We ran PET-OMat-S (machine-learned potential) on Al$_3$C$_4$Ta$_2$ in P6$_3$/mmc (at 2.5 GPa) and found that its V/N is 11.2 Å3/atom.